Computed values

According to rev-vdW-DF2//r²SCAN+rVV10, the etch step (*O)2GeF2 + HF(g) → (*O)GeF3 + *OH (HF breaking the Ge-O back bond; once the site has reacted with 1 HF; Ge in place of the reacting Si atom) on α-cristobalite SiO2(101) with 4.9 single silanols per nm² (1.63 nm² cell) (remark: not checked against measurements) has an energy of adsorption before reaction (negative = favourable) of -0.63 eV and a product energy minus the sum of the isolated reactant energies of -0.27 eV. At the HSE06-D3(BJ)//r²SCAN+rVV10 with a ωB97M-V cluster correction level, the reaction GeCl2(g) + Cl* → GeCl3* (insertion in a surface bond) at a surface Si atom on Cl-terminated Si(001)-(2×1) (lateral cell size 2.36 nm²) (remark: not checked against measurements) shows a pre-reaction adsorption energy (negative = energetically favorable) of -0.40 eV and an E_rxn of the product vs. separated reactants of -0.25 eV. At the HSE06-D3(BJ)//r²SCAN+rVV10 level, the reaction N2(g) → N2* (addition to dangling bonds; one N atom bonds to each site) at an atom of a step's edge and a top atom bonded to it (bare Si and bare C) on otherwise H-passivated 4H-SiC(000-1) surface with bilayer-high steps (lateral cell area of 2.62 nm²) (remark: not checked against measurements) shows a ΔE_ads before reaction (negative if bound) of -0.21 eV and a reaction energy with the separated reactants as the zero of energy, to the product of 0.83 eV. According to RPBE//r²SCAN+rVV10, the reaction SiH4(g) → SiH3* + H* (dissociative adsorption) at the two atoms of one dimer (bare Si and bare Si) on clean silicon (001) 2×1 surface with one germanium atom just beneath the site (lateral cell area of 2.36 nm²) (remark: not checked against measurements) has a ΔE_ads before reaction (negative if bound) of 0.00 eV and a reaction energy with the separated reactants as the zero of energy, to the product of -1.69 eV. According to ωB97M-V//r²SCAN+rVV10, the reaction N-H* + SiMe3(NMe2) → N-SiMe3* + HNMe2 (first ligand exchange) on β-Si3N4(10-10) with 4.5 NH2 and 4.5 NH per nm² (1.32 nm² cell) (remark: not checked against measurements) has a ΔE_ads before reaction (negative if bound) of -0.79 eV, an overall reaction energy, from separated reactants to separated products of -0.12 eV, a reaction energy ΔE, separated reactants → separated products, at the most favorable site found of -0.23 eV, a pre-desorption reaction energy, from separated reactants to adsorbed products of -0.61 eV and an energy of desorption of the gaseous product of 0.49 eV. At the rev-vdW-DF2//r²SCAN+rVV10 level, the reaction SiHCl3(g) → SiCl3* + H* (dissociative adsorption) at the two atoms of one dimer (bare Ge and bare Ge) on hydrogen-passivated (2×1) reconstruction of the germanium (001) surface, outside the reaction site (lateral cell area of 2.56 nm²) (remark: not checked against measurements) shows a ΔE_ads before reaction (negative if bound) of -0.37 eV and a reaction energy with the separated reactants as the zero of energy, to the product of -1.51 eV. According to RPBE//r²SCAN+rVV10, the ligand transfer F* + HCOOH → HCOO* + HF, which hands HCOO to a top Hf atom (originally bonded to 5 F and 1 O) on amorphous HfO2 with 6.7 F per nm² (1.19 nm² cell) (remark: not checked against measurements; one patch of a glass that a learned potential made; the surface is metastable, as it has a lower form) has an adsorption energy of the reactant in the initial state, negative when bound of -0.75 eV, a net reaction energy including product desorption, relative to the separated reactants of 0.14 eV, an energy of the adsorbed product state with respect to the separated reactants of 0.10 eV, a ΔE_des of the gaseous product of 0.04 eV and a reaction energy from the separated reactants to the separated products, in the surface's lowest form found of 0.22 eV. According to r²SCAN+rVV10, the ligand transfer O* + Hacac → O-H* + acac*, which hands acac to a top Y atom (originally bonded to 5 O) on adsorbate-free Y2O3(111) (bixbyite) (A = 1.94 nm² per surface cell) (remark: not checked against measurements) has an adsorption energy of the reactant in the initial state, negative when bound of -1.67 eV, a reaction energy with the separated reactants as the zero of energy of -2.59 eV and a reaction energy (from the separated reactants to the product, in the surface's lowest form found) of -3.22 eV. At the HSE06-D3(BJ)//r²SCAN+rVV10 level, the reaction H(g) + H* → H2(g) (abstraction by a radical) at a surface N atom on H/AlN(000-1) (0.75 ML H coverage, 1.00 nm² surface cell) (remark: not checked against measurements) shows a ΔE_ads before reaction (negative if bound) of -0.01 eV, an overall reaction energy, from separated reactants to separated products of 0.32 eV, a pre-desorption reaction energy, from separated reactants to adsorbed products of 0.23 eV and an energy of desorption of the gaseous product of 0.09 eV.